Computed values

Q: What does rSCAN give for ordered NiSi0.5Ge0.5 (P21)?
A: The average DOS within approximately ±0.4 eV of the Fermi level is 0.385 states/eV per atom.

Task: estimate the SCAN+rVV10 result for Ge_Al in K2H2AlOF5 (Cmcm) (1 out of 4).
Answer: M_tot per cell 1 μB and highest spin magnetic moment among all atomic sites 0.412 μB

Q: What does HSE06 hybrid DFT give for beta-diniobium carbide(10-10) surface (15.6 Å thin film) (remark: doubtful: it includes the strain energy of another functional's geometry)?
A: The surface energy σ is 3.2 J m-2.

Task: estimate the PBEsol+DMFT result for Ti4V2C3N3 (P3m1).
Answer: largest screened d-shell local moment in the paramagnetic phase 0.283 μB and largest instantaneous d-shell magnetic moment 1.776 μB

Q: What does MACE-MPA-0 (machine-learned potential) give for neutral Va_O (site 1 of 2) in monoclinic barium carbonate (40-site supercell, all Δμ = 0 relative to the elemental phases)?
A: The defect formation energy is 5.1 eV.

Task: estimate the MVS result for LuPt5As (P4/mmm).
Answer: average DOS within approximately ±0.4 eV of the Fermi level 0.223 states/eV per atom

Task: estimate the DFT (PBEsol) result for SrRhO6I (P312).
Answer: heat of formation -1.3 eV atom⁻¹

Task: estimate the HISS result for Pt substituting for Pd in Sr2PdAuIn4 (Amm2) (1 in 4).
Answer: average DOS within approximately ±0.4 eV of the Fermi level 0.324 states/eV per atom

Q: What does PBEsol+DMFT give for Cd_In in D019 Ti3In (1 out of 6)?
A: The largest screened d-shell local moment in the paramagnetic phase is 0.287 μB and the largest instantaneous d-shell magnetic moment is 1.708 μB.

Q: What does HSE06 hybrid DFT give for Au5Ag(100) surface (Cmmm) (12.4 Å thin film)?
A: The work function is 4.8 eV.

Q: What does N12 give for Cu4As (I4/m) (remark: without LO-TO splitting)?
A: The highest-frequency Γ mode without LO–TO splitting is 195 1/cm.

Q: What does MACE-MPA-0 (machine-learned potential) give for Mn_Rh in WMoIrRh (Pmmm) (1 out of 8)?
A: The energy of substitution is 0.7 eV.